First-principles data

ZnAl2Se2S2 (space group C2) was studied in r2SCAN (remark: signs depend on the cell's orientation), where its piezoelectric strain coefficient (d14) equals -0.2 pC/N, its piezoelectric strain coefficient (d16) equals 3.2 pC/N, its piezoelectric strain coefficient (d21) equals 1.7 pC/N, its piezoelectric strain coefficient (d22) equals -0.2 pC/N, its piezoelectric strain coefficient (d23) equals -1.4 pC/N and its piezoelectric strain coefficient (d25) equals 0.4 pC/N.